Calculated properties

[r2SCAN] interstitial hydrogen close to the interface of o-Hf₀.₅Zr₀.₅O₂(100) with amorphous SiO₂, amorphous SiO₂ layer, 1.8 Å away from interface 1, bonded to 1 oxygen when the charge is +1 and to 1 silicon when it is -1 (remark: one site in one model; its depth differs with its charge; the same calculation in HSE06 missed its lab check): transition level above valence band of orthorhombic Hf0.5Zr0.5O2 (+1/-1) = 3.22 eV
[HISS] an O vacancy with added 2 F near the interface of orthorhombic Hf0.5Zr0.5O2(100) on amorphous Al2O3, 0.0 Å into the amorphous Al2O3 from interface 1 (remark: one site in one model; a metastable level in HSE06; includes a wider rearrangement of the stack; the same calculation in HSE06 missed its lab check): transition level above valence band of orthorhombic Hf0.5Zr0.5O2 (+1/0) = 1.77 eV